First-principles data

Zr$_2$CoNi (010) in P2$_1$/m, monoclinic, 6.0 Å film; TASK; work function φ 3.56 eV
Al4GaNP4 in Imm2; r²SCAN; atomic volume 18.2 Å3/atom
Li$_4$Sc$_3$InTe$_8$ in C2/m, monoclinic; PBEsol; E$_f$ -1.00 eV/atom
Y$_2$RhNiAl (100) in Imm2, orthorhombic, 8.2 Å film; HSE06; calculated VBM–CBM gap 0.00 eV